{"formula": "O interstitial in a stack of amorphous HfO2 between two TaN(001) electrodes", "case": "2.1 Å from the electrode's outer plane at interface 1, 8.0×10¹³ per cm²", "xc": "DFT (PBEsol)", "remark": "one site in one model; only its sign was checked against measurements", "ΔΦB,n (> 0 when the effective work function increases) [eV]": -0.03}
{"formula": "an O vacancy in a stack of monoclinic ZrO2(010) between TiN(001) electrodes with 5.5 more O per nm²", "case": "4.4 Å from the electrode's outer plane at interface 1, in the monoclinic ZrO2, at a site bonded to 4 Zr, 9.2×10¹³ per cm²", "xc": "LAK", "remark": "one site in one model; only metastable here; only its sign was checked against measurements", "ΔΦB,n (> 0 when the effective work function increases) [eV]": -0.23}
{"formula": "Cl on O's site in a stack of orthorhombic Hf0.5Zr0.5O2 between TiN(111) electrodes", "case": "1.6 Å from the electrode's outer plane at interface 1, at a site bonded to 3 Ti + 1 Zr, 6.3×10¹³ per cm²", "xc": "DFT (PBEsol)", "remark": "one site in one model; the defect moves or rebonds away from this site; the oxide holds a little charge at the Fermi level; only its sign was checked against measurements", "ΔΦB,n (> 0 when the effective work function increases) [eV]": -0.02}
{"formula": "Ti on Hf's site in a stack of monoclinic HfO2(010) between TiN(001) electrodes with 3.7 more O per nm²", "case": "3.2 Å from the electrode's outer plane at interface 1, in the monoclinic HfO2, at a site bonded to 6 O, 9.4×10¹³ per cm²", "xc": "LAK", "remark": "one site in one model; only its sign was checked against measurements", "ΔΦB,n (> 0 when the effective work function increases) [eV]": 0.02}
{"formula": "La on Hf's site in a stack of amorphous HfO2 and amorphous SiO2 between TiN(001) electrodes with 1.7 more O per nm²", "case": "2.9 Å from the electrode's outer plane at interface 1 (with the amorphous HfO2), at a site bonded to 1 N + 6 O, 8.6×10¹³ per cm²", "xc": "r2SCAN meta-GGA", "remark": "one site in one model; includes a wider rearrangement of the stack; only its sign was checked against measurements", "ΔΦB,n (> 0 when the effective work function increases) [eV]": -0.07}
{"formula": "interstitial N in a stack of orthorhombic Hf0.5Zr0.5O2 between W(001) electrodes with 6.0 more O per nm²", "case": "in the electrode's outer plane at interface 1, 7.5×10¹³ per cm²", "xc": "HSE06 hybrid DFT", "remark": "one site in one model; only its sign was checked against measurements", "ΔΦB,n (> 0 when the effective work function increases) [eV]": 0.01}
{"formula": "oxygen vacancy in TaN(001)/a-Al2O3/TaN(001) stack with 4.8 extra O atoms per nm²", "case": "4.1 Å from the electrode's outer plane at interface 1, in the amorphous Al2O3, at a site bonded to 3 Al, 8.0×10¹³ per cm²", "xc": "LAK", "remark": "one site in one model; includes a wider rearrangement of the stack; only its sign was checked against measurements", "ΔΦB,n (> 0 when the effective work function increases) [eV]": -0.03}
{"formula": "Ti on Hf's site in a stack of monoclinic HfO2(001) between Ti3AlC(001) electrodes", "case": "3.0 Å from the electrode's outer plane at interface 1, at a site bonded to 6 O, 7.5×10¹³ per cm²", "xc": "DFT (PBEsol)", "remark": "one site in one model; another form of the defect shifts it differently; the oxide holds a little charge at the Fermi level; only its sign was checked against measurements", "ΔΦB,n (> 0 when the effective work function increases) [eV]": 0.10}
{"formula": "interstitial hydrogen in a stack of amorphous Al2O3 sandwiched between Mo(110) electrodes", "case": "2.7 Å inside the electrode from interface 1, 8.9×10¹³ per cm²", "xc": "HSE06 hybrid DFT", "remark": "one site in one model; only its sign was checked against measurements", "ΔΦB,n (> 0 when the effective work function increases) [eV]": 0.02}
{"formula": "interstitial O in a stack of amorphous HfO2 between W(110) electrodes with 6.2 more O per nm²", "case": "1.4 Å from the electrode's outer plane at interface 2, 8.8×10¹³ per cm²", "xc": "LAK", "remark": "one site in one model; only its sign was checked against measurements", "ΔΦB,n (> 0 when the effective work function increases) [eV]": 0.01}
{"formula": "Al on N's site in a stack of amorphous Al2O3 between TiN(001) electrodes", "case": "1.8 Å from the electrode's outer plane at interface 1, at a site bonded to 1 Al + 5 Ti, 8.6×10¹³ per cm²", "xc": "r2SCAN meta-GGA", "remark": "one site in one model; the defect moves or rebonds away from this site; includes a wider rearrangement of the stack; only its sign was checked against measurements", "ΔΦB,n (> 0 when the effective work function increases) [eV]": -0.33}
{"formula": "W on Al's site in a stack of amorphous Al2O3 between W(110) electrodes with 6.2 more O per nm²", "case": "2.4 Å from the electrode's outer plane at interface 1, at a site bonded to 4 O, 8.8×10¹³ per cm²", "xc": "r2SCAN meta-GGA", "remark": "one site in one model; includes another atom's leaving its site; another form of the defect shifts it differently; only its sign was checked against measurements", "ΔΦB,n (> 0 when the effective work function increases) [eV]": 0.82}
{"formula": "an O vacancy in a stack of amorphous SiO2 between Ru(0001) electrodes with 1.1 more O per nm²", "case": "3.8 Å from the electrode's outer plane at interface 2, in the amorphous SiO2, at a site bonded to 2 Si, 10.5×10¹³ per cm²", "xc": "r2SCAN meta-GGA", "remark": "one site in one model; only its sign was checked against measurements", "ΔΦB,n (> 0 when the effective work function increases) [eV]": 0.18}
{"formula": "Hf-site Ti in O-enriched Mo(110)/m-HfO2(010)/Mo(110) (+5.6 O/nm²)", "case": "3.2 Å from the electrode's outer plane at interface 1, in the monoclinic HfO2, at a site bonded to 7 O, 9.4×10¹³ per cm²", "xc": "LAK", "remark": "one site in one model; only its sign was checked against measurements", "ΔΦB,n (> 0 when the effective work function increases) [eV]": 0.07}